{"compound": "4H-silicon carbide", "system": "F_i–B_C, 4H polytype, charge 0, Cs symmetry, atom: the defect's F, with 1 B and 1 Si as neighbours", "method": "r²SCAN", "on-site IFC along the stiffest principal axis (rest of the lattice fixed) [eV/Å²]": 46.6, "self-force constant along the middle principal axis with the rest of the lattice frozen [eV/Å²]": 6.12, "lowest eigenvalue of the single-atom Hessian (all other atoms frozen) [eV/Å²]": 3.04}
{"compound": "clean NiSi(010) slab (Miller indices referred to the Pnma cell with b shortest)", "system": "surface Ni atom (bonded to 5 Si; 0.1 Å below the surface's top heavy atom; one of 4 alike)", "method": "PBEsol ΔSCF on r2SCAN+rVV10 geometries", "remark": "its lab check passed, but had no case like this; the thin slab distorts; the surface is metastable, as it has a lower form", "nickel 2p3/2 core-electron binding energy shift (ΔCEBE) from the same level in the substrate [eV]": -0.87}
{"compound": "methylated amorphous SiO2 (a model of SiOCH), with 2.8 Si-CH3 and 1.4 OH per nm²", "system": "benzenethiol adsorbed, 1.45 nm² cell", "method": "transition-state theory on r2SCAN+rVV10", "remark": "not checked against measurements; one patch of a glass that a learned potential made; the slab may have a lower form", "Arrhenius activation energy for molecular desorption (250 °C) [eV]": 0.69, "log10 of the prefactor of molecular desorption in s⁻¹ at 250 °C": 17.0, "log10 of the molecular desorption rate constant in s⁻¹ at 150 °C": 8.8, "log10 of the molecular desorption rate constant in s⁻¹ at 250 °C": 10.4, "log10 of the molecular desorption rate constant in s⁻¹ at 350 °C": 11.4, "log10 of the molecular desorption rate constant in s⁻¹ at 450 °C": 12.1}
{"compound": "aqueous cleavage of the Si-F bond of Si(OH)3-F by water (helped by F⁻)", "system": "associative pathway, 3 additional explicit waters, etchant concentration 1 mol/L", "method": "PBE0-D3(BJ)/SMD//B3LYP-D4", "remark": "this method missed its lab check", "relative Gibbs energy of the pre-reactive complex (25 °C, separated reactants as zero) [kJ mol⁻¹]": -6.1, "ΔG_TS1 relative to the sum of the isolated reactants (Si–O bond making, T = 25 °C) [kJ mol⁻¹]": 34.0, "free energy of intermediate 1 (adduct) at 25 °C with respect to the separated reactants [kJ mol⁻¹]": 29.6, "Gibbs free energy change from the separated reactants to the second intermediate, an adduct, at 25 °C [kJ mol⁻¹]": 32.7, "free energy of the third transition state (Si-F bond breaking with hydrogen transfer) with respect to the isolated reactants at 25 °C [kJ mol⁻¹]": 53.9, "relative free energy of the product complex (PC) at 25 °C, with the sum of the isolated reactants set to zero [kJ mol⁻¹]": 11.2}
{"compound": "low-density amorphous InGaZnO4 (4.75 g/cm³)", "system": "O atom (bonded to 1 Ga and 2 Zn at 1.81 to 1.99 Å), quenched structure 1, no defects", "method": "HSE06 on r2SCAN geometries", "remark": "such values missed their lab check; a learned potential made the glass", "¹⁷O C_Q [MHz]": 4.52}
{"compound": "sapphire (alumina)", "system": "Mg_Al–C_Al, charge 0, C1 symmetry, local vibrational mode: the 2nd highest of 3", "method": "r²SCAN", "mode kinetic energy fraction on the defect C": 0.74, "fractional contribution to the kinetic energy of the mode from one oxygen atom located 1.30 Å from the defect carbon": 0.11, "fractional contribution to the kinetic energy of the mode from one oxygen atom located 1.31 Å from the defect carbon": 0.09, "fractional contribution to the kinetic energy of the mode from one oxygen atom located 1.27 Å from the defect carbon": 0.02, "angle between the c axis and the displacement of the defect C atom [degrees]": 90}
{"compound": "Si(110) with one H on every top Si atom after H→F exchange of 9.6 per nm²", "system": "1.25 nm² surface cell", "method": "rev-vdW-DF2//r2SCAN+rVV10", "remark": "r2SCAN+rVV10 missed its lab check on level shifts", "ΔV_vac relative to the unmodified surface, referenced to the bulk-like potential in the slab interior [eV]": 1.68}
{"compound": "WOF3_ads → WOF2_ads + F_ads on silicon-terminated tetragonal WSi2(112)", "method": "optB88-vdW//rev-vdW-DF2", "remark": "this method puts whole depositions too far uphill", "ΔE_rxn (species adsorbed separately) [eV]": -0.42}
{"compound": "dissociative electron ionisation of an isolated HfF2(OH)2 molecule into HfF(OH)2⁺, atomic fluorine and 2 outgoing electrons", "method": "CCSD(T)//ωB97X-D3(BJ)", "remark": "not checked against measurements", "thermodynamic threshold energy at 0 K [eV]": 13.87}
{"compound": "isolated neutral Cl–Ge atom pair", "system": "lowest-energy state found, zero impact parameter, as a function of c.m. collision energy", "method": "scalar-relativistic CCSD(T)", "remark": "not checked against measurements", "classical turning point at 1 eV [Å]": 1.638, "classical turning point at 3 eV [Å]": 1.575, "classical turning point at 10 eV [Å]": 1.437, "classical turning point at 30 eV [Å]": 1.241, "classical turning point at 100 eV [Å]": 0.968, "classical turning point at 300 eV [Å]": 0.721}
{"compound": "gas-phase reaction GaI2 → GaI + I", "method": "a collision-limit estimate on CCSD(T)//PBE0-D3(BJ)", "remark": "not checked against measurements", "log10 of the upper limit to the high-pressure-limit rate constant (s⁻¹) at 200 °C": 5.2, "log10 of the upper limit to the high-pressure-limit rate constant (s⁻¹) at 300 °C": 6.9, "log10 of the upper limit to the high-pressure-limit rate constant (s⁻¹) at 400 °C": 8.1}
{"compound": "W", "space_group": "Im-3m", "system": "free-standing 4.04 nm thick (110) film, 18 atomic layers, 300 K, current along [001]", "method": "PBEsol on rescaled r2SCAN geometries", "remark": "not checked against measurements", "ballistic Landauer conductance per unit width at μ − E_F = -0.2 eV [G₀/nm]": 50.4, "ballistic Landauer conductance per unit width at μ − E_F = -0.1 eV [G₀/nm]": 50.4, "ballistic Landauer conductance per unit width at μ − E_F = +0.1 eV [G₀/nm]": 57.4, "ballistic Landauer conductance per unit width at μ − E_F = +0.2 eV [G₀/nm]": 61.7}